According to HSE06, trigonal Mo2SSeTe2 (P3m1) has a calculated electronic band gap of 0.8 eV.

According to PBE+D3(BJ), trigonal Ge2S3Se (P3m1) has a calculated electronic band gap of 0.0 eV.

According to PBE+D3(BJ), a sheet of TiS2 (two layers, parallel, S over Ti) has a calculated electronic band gap of 0.0 eV.

At the HSE06 level, tetragonal Al2AsPS4Se4 (P-4) (superlattice with 2/2 periodicity) shows a calculated electronic band gap of 2.2 eV.

According to LDA, orthorhombic FeCoNi2B4 (Pmm2) (superlattice with 2/2 periodicity) has a calculated electronic band gap of 0.0 eV.

At the PBE level, tetragonal NaAgCl2 (P4/mmm) (superlattice with 3/3 periodicity) shows a calculated electronic band gap of 1.7 eV.

At the HSE06@PBE level, a 2D sheet of WSe2 (bilayer, 180° twist, Se on top of Se) shows a calculated electronic band gap of 2.0 eV.

According to HSE03, monoclinic LaHO2 (P2_1/m) has a calculated electronic band gap of 5.2 eV.

According to LDA, monoclinic PdNiSe4 (P2/m) has a calculated electronic band gap of 0.0 eV.

At the HSE03 level, trigonal Mg3O2Se (P-3m1) shows a calculated electronic band gap of 0.0 eV.

According to HSE06, tetragonal Ti2Pt2SiGe (P-4m2) (superlattice with 1/1 periodicity) has a calculated electronic band gap of 1.7 eV.

At the optB88-vdW level, a 2D sheet of MoSTe (two monolayers stacked with a 180° twist, sulfur above tellurium) shows a calculated electronic band gap of 0.0 eV.

According to PBE, rhombohedral SbAsFeGaO6 (R3) (superlattice with 1/1 periodicity) (remark: not the ground state) has a calculated electronic band gap of 0.5 eV.

At the HSE06 level, a sheet of CdI2 (two layers, turned 180°, I over a deeper I) shows a calculated electronic band gap of 3.3 eV.

According to LDA, cubic Y3GaC (Pm-3m) has a calculated electronic band gap of 0.0 eV.

At the optB88-vdW level, hexagonal TaMoSe2S2 (P-6m2) (superlattice with 2/2 periodicity) shows a calculated electronic band gap of 0.0 eV.

At the LDA level, trigonal HfSSe (P3m1) shows a calculated electronic band gap of 0.3 eV.

At the GW (G0W0@PBE) level, triclinic ZrSnS3Te (P1) (superlattice with 1/1 periodicity) shows a calculated electronic band gap of 1.8 eV.

According to PBE+D3, tetragonal Li2NaSi (I4/mmm) has a calculated electronic band gap of 0.0 eV.

At the HSE06@PBE level, Mg3Sb2 (P-3m1) shows a calculated electronic band gap of 0.6 eV. Measurements on it find a band gap of 0.82 eV (0 K).

At the GLLB-SC level, orthorhombic BaPbTi2O6 (Pmc2_1) (superlattice with 2/2 periodicity) shows a calculated electronic band gap of 3.6 eV.

At the LDA level, orthorhombic GaAl2PAs2 (Imm2) shows a calculated electronic band gap of 1.4 eV.

At the optB88-vdW level, TiZrN2 (P-6m2) shows a calculated electronic band gap of 0.0 eV.

According to PBE+rVV10L, a 2D sheet of Bi2Se2Te (parallel-stacked bilayer, Se on top of Bi) has a calculated electronic band gap of 0.8 eV.

At the HSE06 level, a 2D sheet of WSSe shows a calculated electronic band gap of 2.4 eV.

According to r²SCAN, trigonal ZrSnS4 (P3m1) has a calculated electronic band gap of 1.2 eV.

According to PBEsol, Mn3Fe3Sn2 (P-6m2) has a calculated electronic band gap of 0.0 eV.

At the r²SCAN level, orthorhombic ZrWGe2Si2 (Amm2) shows a calculated electronic band gap of 0.0 eV.

According to PBE0, In2PAs (P-4m2) has a calculated electronic band gap of 1.4 eV.

According to PBE0, tetragonal La2SbF2Br (P4mm) has a calculated electronic band gap of 1.3 eV.

According to HSE06, a 2D sheet of Y2Te2Se (parallel-stacked bilayer, Te on top of Y) has a calculated electronic band gap of 1.2 eV.

According to WC, Sc2TaNbO8 (Cmmm) (1 + 1 superlattice) has a calculated electronic band gap of 2.2 eV.